Simulation summary

| formula | symmetry | system | theory | remark | ΔE_f [eV atom⁻¹] | expt. |
|---|---|---|---|---|---|---|
| Rb2AgAsO4 | P21/m | - | vdW-DF | doubtful: it includes the strain energy of another functional's geometry | -1.39 | - |
| In2BiF | P4/nmm | - | r²SCAN | doubtful: it includes the strain energy of another functional's geometry | -0.87 | - |
| Cd3Zn2S3Se2 | Cm | - | PET-OMat-S (machine-learned potential) | - | -0.68 | - |
| PdNi3GeSi3 | Pm | - | r²SCAN | - | -0.41 | - |
| PtNiAl3 | P3m1 | - | PET-OMat-S (machine-learned potential) | - | -0.79 | - |
| sillimanite (Al2SiO5) | Pnma | - | GGA-PBE | - | -2.91 | formation enthalpy -2586.1 kJ/mol (sillimanite, 298.15 K) |
| AgNaCl2 | R-3m | - | GGA-PBEsol | - | -1.12 | - |
| NiPdGeSi | Pm | - | GGA-PBE | doubtful: it includes the strain energy of another functional's geometry | -0.38 | - |
| AlB2N3 | P-6m2 | - | PBE+D3 | doubtful: it includes the strain energy of another functional's geometry | -0.53 | - |
| HfSiC2 | P-6m2 | - | r2SCAN+rVV10 | - | 0.34 | - |
| Hf3NbAlSi3 | Pm | - | PW91 | doubtful: it includes the strain energy of another functional's geometry | -0.66 | - |
| GaAlN2 | P3m1 | 17% unlike-species pairs, P3m1 ordering | PBE+D3 | - | -0.94 | - |
| InAuP2 | R3m | - | revPBE | doubtful: it includes the strain energy of another functional's geometry | 0.16 | - |
| AgAuSe | Cmcm | - | optB88-vdW | doubtful: it relaxed to a cell whose proportions differ from the given one's by over 8% | 0.13 | - |
| Cu6InAuS4 | R-3 | - | GGA-PBE | doubtful: it includes the strain energy of another functional's geometry | 0.09 | - |
| AuNi2Sn | P-6m2 | - | r²SCAN | doubtful: it includes the strain energy of another functional's geometry | 0.03 | - |
| Heusler AuCuZn2 | Fm-3m | - | GGA-PBE | - | -0.15 | - |
| BiSeBr | Pnma | - | PBE+D3 | doubtful: it relaxed to a cell whose proportions differ from the given one's by over 8% | -0.66 | - |
| Hf2SnSiO8 | Imm2 | - | GGA-PBE | - | -2.75 | - |
| Rb2VF5 | Cmcm | - | PBE+U | - | -3.12 | - |
| gamma′-Fe4C | Pm-3m | spins ferromagnetic | r²SCAN | doubtful: it includes the strain energy of another functional's geometry | 0.16 | - |
| SrGe6N8 | Imm2 | - | MACE-MPA-0 (machine-learned potential) | - | -0.23 | - |
| fluorite-type LaH2 | - | initial space group I4/mmm | PET-OMat-S (machine-learned potential) | - | -0.66 | formation enthalpy -0.717 eV/atom (dissociation pressure) |
| Fe2SnSi | P-6m2 | - | r²SCAN | doubtful: it includes the strain energy of another functional's geometry | 0.05 | - |
| Eu3Pd7BC | P63/mmc | - | PBE+U | - | -0.42 | - |
| GaIn3PAs3 | Amm2 | - | GGA-PBE | - | -0.26 | - |
| HfTiVN3 | P-3m1 | P-3m1 order with 33% unlike pairs | r²SCAN | - | -1.69 | - |
| Ga4N3P | Imm2 | - | PBE+D3(BJ) | - | -0.06 | - |
| BaTl2 | P63/mmc | - | GGA-PBEsol | - | -0.44 | - |
| WGeSi | I4mm | - | vdW-DF2 | doubtful: it includes the strain energy of another functional's geometry | 0.43 | - |
| Cd4S3Se | P3m1 | - | GGA-PBE | - | -0.65 | - |
| C15 CaPd2 | Fd-3m | - | LDA | - | -0.73 | - |